First-principles data

Pd$_{4}$Pt$_{5}$Rh (space group P4/mmm)
functional: r2SCAN meta-GGA
single-crystal elastic constant C11: 361 GPa
single-crystal elastic constant C12: 142 GPa
single-crystal elastic constant C13: 188 GPa
single-crystal elastic constant C33: 283 GPa
single-crystal elastic constant C44: 85.9 GPa
single-crystal elastic constant C66: 44.6 GPa

CsS$_{4}$Sb$_{2}$ (space group P$\bar{1}$)
functional: r²SCAN+rVV10
single-crystal elastic constant C11: 28.3 GPa
single-crystal elastic constant C12: 14.6 GPa
single-crystal elastic constant C13: 14.7 GPa
single-crystal elastic constant C22: 54.6 GPa
single-crystal elastic constant C23: 19.4 GPa
single-crystal elastic constant C33: 39.8 GPa

C$_{6}$H$_{12}$Br$_{2}$N$_{4}$NiO$_{2}$ (space group P2$_{1}$/c)
functional: r²SCAN+rVV10
single-crystal elastic constant C46: -0.2 GPa

Al$_{2}$GeMo$_{3}$Si$_{3}$ (space group C2)
functional: r2SCAN meta-GGA
single-crystal elastic constant C44: 135 GPa
single-crystal elastic constant C55: 120 GPa
single-crystal elastic constant C66: 154 GPa
single-crystal elastic constant C15: 2.9 GPa
single-crystal elastic constant C25: -2.8 GPa
single-crystal elastic constant C35: 6.8 GPa

RbErP2O7 (space group P21/c)
functional: r2SCAN meta-GGA
single-crystal elastic constant C46: -2.1 GPa

GdNiO$_{2}$ (space group C2/m)
functional: r²SCAN+U
single-crystal elastic constant C44: 4.2 GPa
single-crystal elastic constant C55: 14.5 GPa
single-crystal elastic constant C66: 53.9 GPa
single-crystal elastic constant C15: 8.9 GPa
single-crystal elastic constant C25: 2.2 GPa
single-crystal elastic constant C35: 16.9 GPa

CaPdZnAl (space group R3m)
functional: r2SCAN meta-GGA
single-crystal elastic constant C11: 154 GPa
single-crystal elastic constant C12: 57.7 GPa
single-crystal elastic constant C13: 22.3 GPa
single-crystal elastic constant C33: 75.4 GPa
single-crystal elastic constant C44: 15.3 GPa
single-crystal elastic constant C14: 0.0 GPa

AlRh$_{7}$ (space group Fm$\bar{3}$m)
functional: r2SCAN meta-GGA
single-crystal elastic constant C11: 394 GPa
single-crystal elastic constant C12: 198 GPa
single-crystal elastic constant C44: 180 GPa

AgMgSe$_{4}$Sn (space group Imma)
functional: r²SCAN+rVV10
single-crystal elastic constant C11: 111 GPa
single-crystal elastic constant C12: 52.7 GPa
single-crystal elastic constant C13: 36.0 GPa
single-crystal elastic constant C22: 87.3 GPa
single-crystal elastic constant C23: 38.1 GPa
single-crystal elastic constant C33: 38.1 GPa

Ba2YRhO6 (space group Fm-3m)
functional: r2SCAN meta-GGA
single-crystal elastic constant C11: 287 GPa
single-crystal elastic constant C12: 77.1 GPa
single-crystal elastic constant C44: 63.3 GPa

Ba$_{2}$Bi$_{4}$In$_{2}$Y (space group C2/m)
functional: r²SCAN+rVV10
single-crystal elastic constant C11: 48.0 GPa
single-crystal elastic constant C12: 25.3 GPa
single-crystal elastic constant C13: 28.2 GPa
single-crystal elastic constant C22: 58.5 GPa
single-crystal elastic constant C23: 31.7 GPa
single-crystal elastic constant C33: 34.9 GPa

In$_{2}$MgZn (space group R3m)
functional: r2SCAN meta-GGA
single-crystal elastic constant C11: 61.3 GPa
single-crystal elastic constant C12: 33.7 GPa
single-crystal elastic constant C13: 43.0 GPa
single-crystal elastic constant C33: 82.6 GPa
single-crystal elastic constant C44: 22.3 GPa
single-crystal elastic constant C14: -0.5 GPa

GaVZn (space group P4/nmm)
functional: r2SCAN meta-GGA
single-crystal elastic constant C11: 142 GPa
single-crystal elastic constant C12: 73.5 GPa
single-crystal elastic constant C13: 61.6 GPa
single-crystal elastic constant C33: 200 GPa
single-crystal elastic constant C44: 81.7 GPa
single-crystal elastic constant C66: 41.2 GPa

AsCeS (space group Pnma)
functional: r2SCAN meta-GGA
single-crystal elastic constant C44: 65.7 GPa
single-crystal elastic constant C55: 41.3 GPa
single-crystal elastic constant C66: 41.7 GPa

B$_{4}$Ni$_{5}$Y$_{2}$ (space group C2/m)
functional: r2SCAN meta-GGA
single-crystal elastic constant C44: 74.3 GPa
single-crystal elastic constant C55: 53.4 GPa
single-crystal elastic constant C66: 123 GPa
single-crystal elastic constant C15: 21.5 GPa
single-crystal elastic constant C25: -10.5 GPa
single-crystal elastic constant C35: -0.8 GPa

AgAu$_{2}$Cu$_{2}$Ga$_{2}$ (space group C2/m)
functional: r2SCAN meta-GGA
single-crystal elastic constant C46: 6.6 GPa

InLa$_{3}$Sn$_{3}$ (space group C2/m)
functional: r2SCAN meta-GGA
single-crystal elastic constant C46: -5.5 GPa

EuSi (space group Cmcm)
functional: r2SCAN meta-GGA
single-crystal elastic constant C44: 26.8 GPa
single-crystal elastic constant C55: 60.6 GPa
single-crystal elastic constant C66: 31.4 GPa

La2RhCu (space group Amm2)
functional: r2SCAN meta-GGA
single-crystal elastic constant C11: 85.6 GPa
single-crystal elastic constant C12: 54.9 GPa
single-crystal elastic constant C13: 66.0 GPa
single-crystal elastic constant C22: 89.2 GPa
single-crystal elastic constant C23: 54.9 GPa
single-crystal elastic constant C33: 80.0 GPa

MnPd2Cu (space group I4/mmm)
functional: r2SCAN meta-GGA
single-crystal elastic constant C11: 215 GPa
single-crystal elastic constant C12: 98.6 GPa
single-crystal elastic constant C13: 147 GPa
single-crystal elastic constant C33: 176 GPa
single-crystal elastic constant C44: 93.6 GPa
single-crystal elastic constant C66: 59.9 GPa

C12H11N3O2 (space group P-1)
functional: r²SCAN+rVV10
single-crystal elastic constant C11: 31.7 GPa
single-crystal elastic constant C12: 9.5 GPa
single-crystal elastic constant C13: 12.0 GPa
single-crystal elastic constant C22: 15.2 GPa
single-crystal elastic constant C23: 6.0 GPa
single-crystal elastic constant C33: 33.6 GPa

Al$_{11}$LaRu (space group C2/m)
functional: r2SCAN meta-GGA
single-crystal elastic constant C44: 47.5 GPa
single-crystal elastic constant C55: 53.9 GPa
single-crystal elastic constant C66: 64.6 GPa
single-crystal elastic constant C15: -2.0 GPa
single-crystal elastic constant C25: -11.8 GPa
single-crystal elastic constant C35: 5.3 GPa

CuLa$_{8}$Si$_{2}$ (space group C2/m)
functional: r2SCAN meta-GGA
single-crystal elastic constant C11: 53.0 GPa
single-crystal elastic constant C12: 27.3 GPa
single-crystal elastic constant C13: 24.8 GPa
single-crystal elastic constant C22: 74.5 GPa
single-crystal elastic constant C23: 37.0 GPa
single-crystal elastic constant C33: 47.6 GPa

Pd$_{2}$RhTi (space group P4/mmm)
functional: r2SCAN meta-GGA
single-crystal elastic constant C11: 308 GPa
single-crystal elastic constant C12: 174 GPa
single-crystal elastic constant C13: 166 GPa
single-crystal elastic constant C33: 310 GPa
single-crystal elastic constant C44: 123 GPa
single-crystal elastic constant C66: 126 GPa

F$_{2}$O$_{2}$Sr$_{2}$ (space group C2/m)
functional: r2SCAN meta-GGA
single-crystal elastic constant C11: 104 GPa
single-crystal elastic constant C12: 55.6 GPa
single-crystal elastic constant C13: 47.7 GPa
single-crystal elastic constant C22: 125 GPa
single-crystal elastic constant C23: 69.1 GPa
single-crystal elastic constant C33: 133 GPa

CoSi$_{2}$Zr (space group Immm)
functional: r2SCAN meta-GGA
single-crystal elastic constant C44: 106 GPa
single-crystal elastic constant C55: 82.3 GPa
single-crystal elastic constant C66: 97.6 GPa

NiO$_{4}$RhZn (space group Imma)
functional: r²SCAN+U
single-crystal elastic constant C11: 258 GPa
single-crystal elastic constant C12: 123 GPa
single-crystal elastic constant C13: 147 GPa
single-crystal elastic constant C22: 292 GPa
single-crystal elastic constant C23: 151 GPa
single-crystal elastic constant C33: 247 GPa

As$_{2}$MnZr (space group P4/nmm)
functional: r2SCAN meta-GGA
single-crystal elastic constant C11: 178 GPa
single-crystal elastic constant C12: 90.8 GPa
single-crystal elastic constant C13: 68.9 GPa
single-crystal elastic constant C33: 175 GPa
single-crystal elastic constant C44: 67.0 GPa
single-crystal elastic constant C66: 76.4 GPa

Mn2Ni3Pd3 (space group Pmmm)
functional: r2SCAN meta-GGA
single-crystal elastic constant C44: 110 GPa
single-crystal elastic constant C55: 111 GPa
single-crystal elastic constant C66: 112 GPa

GeMoPt$_{2}$Si$_{2}$ (space group Pmc2$_{1}$)
functional: r2SCAN meta-GGA
single-crystal elastic constant C44: 72.1 GPa
single-crystal elastic constant C55: 103 GPa
single-crystal elastic constant C66: 121 GPa

Pd5SnSb (space group P4/mmm)
functional: r2SCAN meta-GGA
single-crystal elastic constant C11: 187 GPa
single-crystal elastic constant C12: 124 GPa
single-crystal elastic constant C13: 138 GPa
single-crystal elastic constant C33: 178 GPa
single-crystal elastic constant C44: 57.8 GPa
single-crystal elastic constant C66: 48.2 GPa

La2Co2Si (space group C2/c)
functional: r2SCAN meta-GGA
single-crystal elastic constant C11: 113 GPa
single-crystal elastic constant C12: 46.9 GPa
single-crystal elastic constant C13: 69.0 GPa
single-crystal elastic constant C22: 106 GPa
single-crystal elastic constant C23: 74.6 GPa
single-crystal elastic constant C33: 133 GPa